First-principles data

Task: estimate the PBEsol on HSE06 geometries result for Al-site Ga neighboring N-site O in wurtzite aluminum nitride (space group P6₃mc) (charge 0, spin 1/2, about Cs symmetry, nucleus: Al with 4 N at 1.89 to 1.90 Å, 5.34 Å from the atom with the most spin, mean of 2 alike) (remark: this charge is never the stable one).
Answer: quadrupole coupling eQVzz/h of ²⁷Al 1.41 MHz and net spin on the atom (in its Voronoi cell) 0.004 electrons

Q: What does DD-PBE0 on HSE06 geometries give for Al-site Y neighboring an O interstitial in α-aluminum oxide (space group R3̄c) (charge +1, spin 1/2, about C1 symmetry, nucleus: Al with 6 O at 1.79 to 2.09 Å, 2.71 Å from the atom with the most spin)?
A: The quadrupole coupling eQVzz/h of ²⁷Al is 4.33 MHz and the net spin on the atom (in its Voronoi cell) is 0.001 electrons.